TaPtS2Se2 (P3m1), neutral Se vacancy (next to 3 Pt), 24-atom cell
functional: r2SCAN+SOC
density of states within about 0.4 eV of the Fermi level: 0.374 states/eV per atom